According to DFT-LDA, 1T-TaSe2 (space group P-3m1) has an electronic density of states near the Fermi level (within about 0.4 eV) of 0.473 states/eV per atom.

According to r2SCAN meta-GGA, Hf substituting for Zr (8-fold site) in Zr5Pb3Te (space group P63/mcm) (1 in 20) has an electronic density of states near the Fermi level (within about 0.4 eV) of 0.470 states/eV per atom.

At the HISS level, trigonal ZrTa3V8 (space group P3m1) shows an electronic density of states near the Fermi level (within about 0.4 eV) of 0.955 states/eV per atom.

At the HSE12 level, a Sc substitutional on Nb (site 2 of 2) in hexagonal NbSe2 (space group P63/mmc) (sublattice concentration 1/12) shows an electronic density of states near the Fermi level (within about 0.4 eV) of 0.454 states/eV per atom.

At the r²SCAN+SOC level, a Pb substitutional on Hf in tetragonal Hf2Si (space group I4/mcm) (sublattice concentration 1/16) shows an electronic density of states near the Fermi level (within about 0.4 eV) of 0.433 states/eV per atom.

At the BLYP level, tetragonal W4PtCuAl10 (space group I4/mmm) shows an electronic density of states near the Fermi level (within about 0.4 eV) of 0.359 states/eV per atom.

At the HSE06 hybrid DFT level, TaNbW2 (space group Fm-3m) shows an electronic density of states near the Fermi level (within about 0.4 eV) of 0.670 states/eV per atom.

In the lab, Mn3Ga (P63/mmc) shows an ordered moment of 2.4 μB (D0_19, for Mn). According to HSE06 hybrid DFT, D019 Mn3Ga (space group P63/mmc) (remark: not the ground state) has an electronic density of states near the Fermi level (within about 0.4 eV) of 0.507 states/eV per atom, a spin polarization ratio near the Fermi energy of -49.36 % and a largest on-site spin moment of 4.072 μB.

According to BEEF-vdW, a neutral vacant Ti site (site 1 of 2) in monoclinic Ti3C2O (space group C2/m) (calculated in a cell of 36 atoms) has an electronic density of states near the Fermi level (within about 0.4 eV) of 0.306 states/eV per atom.

According to HSE06 hybrid DFT, Ti6N5 (space group C2/m) has an electronic density of states near the Fermi level (within about 0.4 eV) of 0.335 states/eV per atom.

At the r2SCAN meta-GGA level, ScCu3Ga2 (space group P63/mmc) shows an electronic density of states near the Fermi level (within about 0.4 eV) of 0.345 states/eV per atom.

According to HSE12s+SOC, Li3LaNb4O12 (space group Im-3) has an electronic density of states near the Fermi level (within about 0.4 eV) of 0.163 states/eV per atom.

At the rev-vdW-DF2 level, tetragonal Zr4ZnGa (space group I422) shows an electronic density of states near the Fermi level (within about 0.4 eV) of 0.991 states/eV per atom.

According to HSE06 hybrid DFT, In substituting for Sn in Pd2Sn (space group Pnma) (1 in 8) has an electronic density of states near the Fermi level (within about 0.4 eV) of 0.260 states/eV per atom.

According to TASK, a Sn substitutional on Nb in hexagonal NbAu2 (space group P6/mmm) (sublattice concentration 1/9) has an electronic density of states near the Fermi level (within about 0.4 eV) of 0.431 states/eV per atom.

According to HISS, an Ag substitutional on Ni (site 3 of 3) in orthorhombic Ca2IrNi4Sb3 (space group C222) (sublattice concentration 1/12) has an electronic density of states near the Fermi level (within about 0.4 eV) of 0.493 states/eV per atom.

According to OFR2, orthorhombic Ba2AgO4 (space group Fmmm) has an electronic density of states near the Fermi level (within about 0.4 eV) of 0.395 states/eV per atom.

According to AM05, an Ag substitutional on Pd in Cu3Au-type PdCu3 (sublattice concentration 1/8) has an electronic density of states near the Fermi level (within about 0.4 eV) of 0.320 states/eV per atom.

At the HSE06 hybrid DFT level, neutral Cl on the Br site (site 2 of 2) in tetragonal Cs2IrClBr5 (space group I4mm) (calculated in a cell of 36 atoms) (remark: doubtful: the cells may be in different spin or electronic states, so their differences needn't come from the stated change) shows an electronic density of states near the Fermi level (within about 0.4 eV) of 0.025 states/eV per atom.

At the r2SCAN meta-GGA level, L12 ZrRh3 (space group Pm-3m) shows an electronic density of states near the Fermi level (within about 0.4 eV) of 0.860 states/eV per atom.

According to HSE12, tetragonal MgY3Ag4 (space group P4/mmm) has an electronic density of states near the Fermi level (within about 0.4 eV) of 0.553 states/eV per atom.

According to DFT (PBEsol), an As substitutional on In in hexagonal Ni3In (sublattice concentration 1/6) (remark: doubtful: the average over energy may be far from the value at the Fermi level itself, and can even change the other way) has an electronic density of states near the Fermi level (within about 0.4 eV) of 1.201 states/eV per atom.

According to optB86b-vdW, Pt2GeSn (space group Pmmn) has an electronic density of states near the Fermi level (within about 0.4 eV) of 0.402 states/eV per atom.

According to DFT (PBEsol), orthorhombic IrPt11Ag4 (space group Amm2) (dopants close together) has an electronic density of states near the Fermi level (within about 0.4 eV) of 0.887 states/eV per atom and a pairwise interaction energy ΔE_int (positive = repulsive) of -0.083 eV.